Computed values

Calculations on Ga4Zn [P4/nbm, #125] with WC yield a mean density of states in a window of roughly ±0.2 eV centred on EF of 0.350 states/eV per atom.